Relaxed structures from a DFT study of Pb on Ge's site at the Lomer edge dislocation in Ge (Fd-3m)

They can include metastable forms and reference structures, such as a clean host or a free molecule. Learned potentials proposed many of the starting structures, and made any amorphous part.

The defect in the dipole's cell (Ge559Pb), relaxed in r2SCAN:
560
Lattice="19.962 -20.1924 -2.0262 19.9653 20.1924 1.9898 0 0 16.0607" pbc="T T T"
Ge 20.047 -18.036 -0.018
Ge 18.168 -16.552 -0.018
Ge 22.152 -16.592 -0.021
Ge 20.485 -12.276 -0.019
Ge 24.499 -12.274 -0.024
Ge 16.584 -12.213 -0.014
Ge 12.659 -12.084 -0.012
Ge 26.568 -10.851 -0.026
Ge 10.644 -10.763 -0.01
Ge 14.662 -10.763 -0.014
Ge 18.557 -10.795 -0.016
Ge 22.494 -10.827 -0.023
Ge 8.648 -6.773 -0.008
Ge 12.642 -6.772 -0.012
Ge 16.516 -6.609 -0.014
Ge 20.389 -6.495 -0.02
Ge 24.41 -6.48 -0.04
Ge 28.562 -6.309 -0.021
Ge 32.687 -6.337 -0.046
Ge 10.644 -5.475 -0.01
Ge 6.785 -5.265 -0.008
Ge 14.505 -5.265 -0.012
Ge 18.351 -5.057 -0.017
Ge 22.329 -5.038 -0.021
Ge 26.373 -4.989 -0.039
Ge 34.833 -4.964 -0.036
Ge 30.652 -4.81 -0.048
Ge 9.399 -1.311 -0.01
Ge 11.89 -1.311 -0.01
Ge 5.638 -0.822 -0.004
Ge 15.649 -0.821 -0.016
Ge 1.608 -0.746 -0.003
Ge 19.68 -0.745 -0.018
Ge 23.718 -0.694 -0.024
Ge 37.497 -0.692 -0.037
Ge 33.396 -0.551 -0.038
Ge 19.686 -19.444 1.99
Ge 22.333 -15.159 1.987
Ge 18.352 -15.135 1.99
Ge 20.39 -13.702 1.988
Ge 24.423 -13.74 1.984
Ge 16.515 -13.584 1.993
Ge 10.645 -9.427 1.997
Ge 14.662 -9.423 1.994
Ge 18.557 -9.4 1.992
Ge 22.495 -9.375 1.985
Ge 26.568 -9.347 1.982
Ge 30.613 -9.34 1.979
Ge 8.632 -8.103 1.999
Ge 12.657 -8.102 1.996
Ge 16.586 -7.979 1.993
Ge 20.486 -7.922 1.989
Ge 24.495 -7.926 1.984
Ge 28.585 -7.834 1.981
Ge 10.644 -4.174 1.998
Ge 6.873 -3.904 1.999
Ge 14.416 -3.904 1.996
Ge 18.16 -3.64 1.99
Ge 22.127 -3.602 1.987
Ge 26.151 -3.585 1.983
Ge 35.005 -3.507 1.976
Ge 30.826 -3.339 1.979
Ge 8.873 -2.598 1.998
Ge 12.415 -2.6 1.997
Ge 5.197 -2.219 2.003
Ge 16.09 -2.218 1.992
Ge 20.031 -2.154 1.99
Ge 24.036 -2.117 1.987
Ge 37.177 -2.112 1.972
Pb 28.336 -2.004 1.986
Ge 33.063 -1.978 1.976
Ge 8.275 1.97 2.001
Ge 13.015 1.971 1.994
Ge 4.106 2.112 2.005
Ge 17.184 2.113 1.99
Ge 21.205 2.157 1.988
Ge 25.151 2.231 1.985
Ge 36.06 2.221 1.974
Ge 28.831 2.603 1.98
Ge 32.375 2.597 1.979
Ge 10.644 3.239 1.998
Ge 6.303 3.495 2.001
Ge 14.985 3.495 1.994
Ge 19.099 3.601 1.991
Ge 23.078 3.648 1.987
Ge 26.832 3.913 1.982
Ge 34.378 3.902 1.978
Ge 30.606 4.176 1.979
Ge 8.621 7.825 1.999
Ge 12.673 7.824 1.996
Ge 16.757 7.917 1.993
Ge 20.766 7.923 1.988
Ge 24.667 7.985 1.984
Ge 28.598 8.105 1.981
Ge 10.647 9.332 1.997
Ge 14.688 9.339 1.994
Ge 18.756 9.371 1.991
Ge 22.695 9.403 1.985
Ge 26.593 9.427 1.983
Ge 24.74 13.584 1.983
Ge 16.841 13.734 1.991
Ge 20.867 13.7 1.988
Ge 22.904 15.135 1.987
Ge 18.928 15.158 1.99
Ge 20.048 -18.036 3.998
Ge 18.17 -16.551 3.998
Ge 22.152 -16.592 3.994
Ge 20.485 -12.275 3.996
Ge 24.499 -12.274 3.992
Ge 16.584 -12.213 4
Ge 12.659 -12.085 4.002
Ge 26.568 -10.851 3.99
Ge 10.645 -10.762 4.005
Ge 14.662 -10.763 4.001
Ge 18.557 -10.795 3.999
Ge 22.495 -10.827 3.994
Ge 8.648 -6.773 4.007
Ge 12.642 -6.772 4.003
Ge 16.517 -6.608 4.001
Ge 20.389 -6.495 3.997
Ge 24.409 -6.481 4.009
Ge 28.562 -6.309 3.982
Ge 32.687 -6.337 4.002
Ge 10.644 -5.474 4.005
Ge 6.785 -5.265 4.007
Ge 14.505 -5.265 4.003
Ge 18.352 -5.057 3.997
Ge 22.329 -5.038 3.996
Ge 26.373 -4.99 4.005
Ge 34.833 -4.963 3.987
Ge 30.652 -4.809 4.006
Ge 9.399 -1.311 4.006
Ge 11.89 -1.311 4.005
Ge 5.638 -0.822 4.011
Ge 15.649 -0.821 4
Ge 1.608 -0.746 4.013
Ge 19.679 -0.745 3.998
Ge 23.718 -0.695 3.999
Ge 37.497 -0.692 3.981
Ge 33.396 -0.552 3.99
Ge 7.865 0.555 4.009
Ge 13.422 0.556 4.002
Ge 3.763 0.694 4.013
Ge 17.524 0.696 3.999
Ge 21.564 0.749 3.995
Ge 35.621 0.825 3.983
Ge 25.566 0.855 4.017
Ge 31.849 1.311 3.989
Ge 29.357 1.352 4.014
Ge 10.645 4.774 4.005
Ge 6.435 4.957 4.009
Ge 14.856 4.957 4.002
Ge 18.921 5.035 3.998
Ge 22.896 5.065 3.995
Ge 26.745 5.273 3.99
Ge 34.468 5.265 3.984
Ge 30.611 5.48 3.986
Ge 8.593 6.307 4.007
Ge 12.697 6.306 4.004
Ge 16.829 6.451 4.001
Ge 20.858 6.497 3.997
Ge 24.733 6.615 3.991
Ge 28.612 6.776 3.99
Ge 32.608 6.777 3.984
Ge 14.692 10.842 4.003
Ge 18.759 10.822 3.999
Ge 22.697 10.796 3.993
Ge 26.594 10.767 3.991
Ge 24.67 12.214 3.991
Ge 16.758 12.271 4.001
Ge 20.768 12.274 3.996
Ge 12.68 12.357 4.004
Ge 19.122 16.591 3.998
Ge 23.092 16.552 3.995
Ge 21.218 18.038 3.995
Ge 27.782 -0.462 4.118
Ge 19.684 -19.445 6.005
Ge 22.333 -15.159 6.002
Ge 18.353 -15.134 6.006
Ge 20.391 -13.702 6.004
Ge 24.423 -13.74 5.999
Ge 16.517 -13.583 6.009
Ge 10.645 -9.425 6.012
Ge 14.663 -9.422 6.007
Ge 18.556 -9.401 6.007
Ge 22.489 -9.383 6.007
Ge 26.57 -9.347 5.998
Ge 30.611 -9.339 5.995
Ge 8.632 -8.102 6.014
Ge 12.657 -8.102 6.011
Ge 16.587 -7.978 6.008
Ge 20.485 -7.923 6.005
Ge 24.488 -7.94 6.011
Ge 28.584 -7.826 5.994
Ge 10.645 -4.174 6.013
Ge 6.872 -3.904 6.015
Ge 14.419 -3.904 6.011
Ge 18.169 -3.64 6.005
Ge 22.149 -3.602 6.002
Ge 26.262 -3.494 5.995
Ge 34.958 -3.496 5.992
Ge 30.615 -3.235 5.993
Ge 8.873 -2.599 6.013
Ge 12.417 -2.6 6.012
Ge 5.194 -2.219 6.018
Ge 16.096 -2.218 6.007
Ge 20.045 -2.154 6.005
Ge 24.063 -2.112 6.005
Ge 37.153 -2.111 5.988
Ge 28.226 -1.958 6.035
Ge 32.986 -1.972 5.994
Ge 8.275 1.97 6.017
Ge 13.015 1.97 6.01
Ge 4.106 2.112 6.021
Ge 17.183 2.113 6.006
Ge 21.204 2.158 6.003
Ge 25.136 2.244 6.018
Ge 36.063 2.222 5.99
Ge 28.843 2.642 6.013
Ge 32.38 2.601 5.995
Ge 10.644 3.239 6.013
Ge 6.303 3.495 6.016
Ge 14.985 3.495 6.01
Ge 19.098 3.602 6.006
Ge 23.07 3.658 6.01
Ge 26.826 3.918 6.002
Ge 34.383 3.905 5.993
Ge 30.624 4.197 6.006
Ge 8.621 7.825 6.015
Ge 12.673 7.824 6.012
Ge 16.757 7.918 6.009
Ge 20.766 7.923 6.004
Ge 24.667 7.985 5.999
Ge 28.598 8.106 5.997
Ge 10.647 9.332 6.014
Ge 14.688 9.339 6.011
Ge 18.756 9.371 6.007
Ge 22.695 9.403 6.001
Ge 26.593 9.428 5.998
Ge 24.74 13.584 5.999
Ge 16.84 13.735 6.011
Ge 20.866 13.7 6.005
Ge 22.904 15.135 6.002
Ge 18.928 15.158 6.006
Ge 20.047 -18.037 8.012
Ge 18.168 -16.552 8.012
Ge 22.152 -16.593 8.009
Ge 20.484 -12.278 8.014
Ge 24.499 -12.274 8.007
Ge 16.585 -12.212 8.016
Ge 12.665 -12.074 8.018
Ge 26.569 -10.85 8.006
Ge 10.646 -10.76 8.02
Ge 14.668 -10.756 8.017
Ge 18.557 -10.795 8.015
Ge 22.492 -10.831 8.013
Ge 8.648 -6.773 8.022
Ge 12.642 -6.772 8.018
Ge 16.518 -6.608 8.017
Ge 20.391 -6.494 8.011
Ge 24.424 -6.457 8.007
Ge 28.557 -6.307 8.002
Ge 32.663 -6.311 8
Ge 10.644 -5.475 8.02
Ge 6.784 -5.265 8.022
Ge 14.506 -5.265 8.018
Ge 18.354 -5.057 8.013
Ge 22.332 -5.037 8.01
Ge 26.396 -4.958 8.004
Ge 34.82 -4.959 7.999
Ge 30.609 -4.776 8
Ge 9.399 -1.311 8.021
Ge 11.891 -1.312 8.02
Ge 5.637 -0.822 8.026
Ge 15.652 -0.821 8.015
Ge 1.606 -0.747 8.028
Ge 19.684 -0.746 8.013
Ge 23.723 -0.693 8.011
Ge 37.493 -0.692 7.995
Ge 33.388 -0.552 7.999
Ge 27.823 -0.548 8.029
Ge 7.865 0.554 8.024
Ge 13.423 0.555 8.017
Ge 3.761 0.693 8.028
Ge 17.527 0.695 8.013
Ge 21.567 0.749 8.01
Ge 25.593 0.83 8.013
Ge 35.617 0.824 7.996
Ge 29.358 1.32 8.002
Ge 31.851 1.313 8.002
Ge 10.645 4.774 8.021
Ge 6.435 4.957 8.024
Ge 14.855 4.957 8.018
Ge 18.92 5.036 8.013
Ge 22.892 5.071 8.015
Ge 26.744 5.277 8.009
Ge 34.47 5.267 8.001
Ge 30.619 5.493 8.011
Ge 8.593 6.307 8.022
Ge 12.696 6.306 8.02
Ge 16.828 6.452 8.017
Ge 20.855 6.501 8.014
Ge 24.732 6.618 8.009
Ge 28.613 6.778 8.006
Ge 32.615 6.786 8.005
Ge 14.696 10.836 8.024
Ge 18.759 10.822 8.015
Ge 22.697 10.797 8.008
Ge 26.594 10.768 8.005
Ge 24.67 12.214 8.006
Ge 12.686 12.346 8.03
Ge 16.758 12.269 8.018
Ge 20.768 12.274 8.011
Ge 19.106 16.593 8.014
Ge 23.086 16.552 8.01
Ge 21.209 18.038 8.01
Ge 19.684 -19.445 10.02
Ge 22.333 -15.159 10.017
Ge 18.351 -15.137 10.02
Ge 20.388 -13.706 10.018
Ge 24.424 -13.741 10.014
Ge 16.516 -13.583 10.024
Ge 10.646 -9.425 10.028
Ge 14.664 -9.421 10.027
Ge 18.557 -9.4 10.023
Ge 22.496 -9.373 10.016
Ge 26.569 -9.345 10.013
Ge 30.609 -9.336 10.01
Ge 8.632 -8.102 10.03
Ge 12.657 -8.101 10.027
Ge 16.588 -7.977 10.025
Ge 20.486 -7.922 10.019
Ge 24.498 -7.922 10.014
Ge 28.582 -7.827 10.011
Ge 10.645 -4.174 10.028
Ge 6.871 -3.904 10.03
Ge 14.42 -3.904 10.026
Ge 18.171 -3.64 10.02
Ge 22.153 -3.601 10.017
Ge 26.269 -3.495 10.013
Ge 34.952 -3.495 10.006
Ge 30.611 -3.239 10.01
Ge 8.873 -2.599 10.028
Ge 12.417 -2.6 10.027
Ge 5.193 -2.219 10.033
Ge 16.097 -2.219 10.022
Ge 20.047 -2.154 10.02
Ge 24.068 -2.112 10.017
Ge 37.149 -2.111 10.002
Ge 28.239 -1.967 10.014
Ge 32.98 -1.969 10.006
Ge 8.275 1.97 10.031
Ge 13.015 1.97 10.024
Ge 4.106 2.111 10.035
Ge 17.185 2.113 10.021
Ge 21.206 2.157 10.018
Ge 25.151 2.228 10.016
Ge 36.06 2.221 10.004
Ge 28.837 2.61 10.01
Ge 32.38 2.6 10.009
Ge 10.644 3.238 10.028
Ge 6.303 3.494 10.031
Ge 14.985 3.494 10.025
Ge 19.1 3.601 10.021
Ge 23.078 3.649 10.018
Ge 26.832 3.91 10.012
Ge 34.382 3.906 10.008
Ge 30.612 4.18 10.009
Ge 8.62 7.824 10.031
Ge 12.672 7.825 10.028
Ge 16.757 7.916 10.026
Ge 20.764 7.927 10.019
Ge 24.666 7.989 10.014
Ge 28.598 8.11 10.012
Ge 10.645 9.333 10.029
Ge 14.689 9.336 10.03
Ge 18.754 9.372 10.023
Ge 22.693 9.405 10.016
Ge 26.593 9.431 10.014
Ge 24.738 13.584 10.014
Ge 16.832 13.739 10.024
Ge 20.863 13.701 10.02
Ge 22.901 15.135 10.017
Ge 18.922 15.159 10.021
Ge 20.048 -18.036 12.027
Ge 18.169 -16.552 12.028
Ge 22.152 -16.593 12.024
Ge 20.483 -12.278 12.024
Ge 24.499 -12.274 12.021
Ge 16.583 -12.213 12.032
Ge 12.658 -12.085 12.034
Ge 26.569 -10.851 12.019
Ge 10.645 -10.762 12.035
Ge 14.661 -10.763 12.033
Ge 18.556 -10.796 12.03
Ge 22.492 -10.831 12.019
Ge 8.648 -6.772 12.038
Ge 12.642 -6.771 12.034
Ge 16.519 -6.607 12.032
Ge 20.392 -6.494 12.026
Ge 24.424 -6.457 12.022
Ge 28.557 -6.307 12.02
Ge 32.663 -6.311 12.016
Ge 10.644 -5.474 12.036
Ge 6.784 -5.265 12.038
Ge 14.506 -5.265 12.034
Ge 18.354 -5.056 12.029
Ge 22.332 -5.036 12.025
Ge 26.396 -4.958 12.022
Ge 34.82 -4.959 12.013
Ge 30.609 -4.776 12.019
Ge 9.399 -1.311 12.036
Ge 11.891 -1.312 12.035
Ge 5.637 -0.822 12.041
Ge 15.652 -0.821 12.03
Ge 1.606 -0.747 12.043
Ge 19.684 -0.746 12.028
Ge 23.723 -0.693 12.024
Ge 37.493 -0.692 12.009
Ge 33.388 -0.552 12.013
Ge 27.823 -0.548 12
Ge 7.865 0.554 12.039
Ge 13.423 0.555 12.032
Ge 3.761 0.693 12.043
Ge 17.527 0.695 12.028
Ge 21.567 0.749 12.025
Ge 25.593 0.829 12.019
Ge 35.617 0.824 12.011
Ge 29.358 1.32 12.017
Ge 31.851 1.313 12.016
Ge 10.645 4.773 12.036
Ge 6.435 4.956 12.039
Ge 14.855 4.956 12.032
Ge 18.922 5.034 12.028
Ge 22.893 5.07 12.02
Ge 26.744 5.277 12.016
Ge 34.47 5.267 12.015
Ge 30.619 5.493 12.008
Ge 8.593 6.305 12.037
Ge 12.696 6.305 12.034
Ge 16.83 6.448 12.031
Ge 20.856 6.499 12.025
Ge 24.733 6.617 12.019
Ge 28.613 6.778 12.018
Ge 32.615 6.786 12.011
Ge 14.687 10.846 12.033
Ge 18.757 10.824 12.03
Ge 22.696 10.798 12.024
Ge 26.594 10.769 12.022
Ge 24.669 12.215 12.022
Ge 16.755 12.272 12.032
Ge 20.766 12.275 12.027
Ge 12.673 12.364 12.034
Ge 19.103 16.593 12.029
Ge 23.085 16.552 12.025
Ge 21.208 18.038 12.025
Ge 19.686 -19.444 14.035
Ge 22.332 -15.159 14.032
Ge 18.352 -15.135 14.036
Ge 20.39 -13.702 14.033
Ge 24.423 -13.741 14.029
Ge 16.514 -13.584 14.04
Ge 10.645 -9.427 14.043
Ge 14.662 -9.423 14.039
Ge 18.556 -9.401 14.037
Ge 22.489 -9.383 14.025
Ge 26.57 -9.347 14.027
Ge 30.611 -9.339 14.024
Ge 8.632 -8.103 14.045
Ge 12.656 -8.102 14.041
Ge 16.586 -7.979 14.039
Ge 20.484 -7.923 14.033
Ge 24.488 -7.94 14.018
Ge 28.584 -7.827 14.028
Ge 10.645 -4.173 14.043
Ge 6.872 -3.904 14.045
Ge 14.419 -3.904 14.041
Ge 18.169 -3.64 14.036
Ge 22.149 -3.602 14.032
Ge 26.262 -3.494 14.03
Ge 34.957 -3.496 14.02
Ge 30.615 -3.235 14.026
Ge 8.873 -2.598 14.043
Ge 12.417 -2.6 14.043
Ge 5.194 -2.219 14.049
Ge 16.096 -2.218 14.038
Ge 20.045 -2.154 14.036
Ge 24.063 -2.112 14.03
Ge 37.152 -2.111 14.017
Ge 28.226 -1.957 13.993
Ge 32.985 -1.972 14.019
Ge 8.275 1.97 14.047
Ge 13.015 1.97 14.04
Ge 17.183 2.113 14.036
Ge 21.204 2.158 14.033
Ge 25.137 2.243 14.014
Ge 36.062 2.221 14.019
Ge 28.843 2.642 14.007
Ge 32.38 2.601 14.023
Ge 10.644 3.238 14.043
Ge 6.303 3.494 14.047
Ge 14.985 3.494 14.04
Ge 19.099 3.601 14.036
Ge 23.07 3.657 14.025
Ge 26.826 3.918 14.022
Ge 34.383 3.905 14.022
Ge 30.624 4.197 14.013
Ge 8.62 7.824 14.044
Ge 12.672 7.825 14.041
Ge 16.758 7.916 14.036
Ge 20.767 7.923 14.033
Ge 24.667 7.984 14.029
Ge 28.598 8.106 14.026
Ge 10.645 9.332 14.042
Ge 14.689 9.336 14.036
Ge 18.756 9.37 14.036
Ge 22.695 9.402 14.03
Ge 26.593 9.428 14.028
Ge 24.738 13.585 14.029
Ge 16.832 13.739 14.039
Ge 20.862 13.702 14.035
Ge 22.901 15.135 14.032
Ge 18.922 15.159 14.036
Ge 4.106 2.111 14.051
Ge 27.784 -0.464 15.912
Ge 13.422 0.556 16.047
Ge 17.525 0.696 16.043
Ge 21.564 0.749 16.04
Ge 35.62 0.825 16.025
Ge 25.568 0.854 16.015
Ge 31.849 1.311 16.03
Ge 29.357 1.352 16.005
Ge 14.856 4.957 16.047
Ge 18.921 5.035 16.043
Ge 22.896 5.065 16.04
Ge 26.745 5.272 16.034
Ge 34.468 5.265 16.031
Ge 30.611 5.48 16.033
Ge 12.697 6.306 16.049
Ge 16.829 6.451 16.046
Ge 20.858 6.497 16.042
Ge 24.733 6.615 16.037
Ge 28.612 6.775 16.034
Ge 32.608 6.777 16.032
Ge 14.696 10.836 16.042
Ge 18.76 10.821 16.044
Ge 22.697 10.796 16.038
Ge 26.594 10.767 16.036
Ge 24.67 12.213 16.037
Ge 12.686 12.346 16.039
Ge 16.759 12.269 16.044
Ge 20.768 12.273 16.041
Ge 19.105 16.593 16.044
Ge 23.086 16.552 16.041
Ge 21.209 18.038 16.041
Ge 7.865 0.555 16.054
Ge 3.762 0.694 16.058
Ge 10.645 4.774 16.051
Ge 6.435 4.957 16.054
Ge 8.593 6.306 16.052
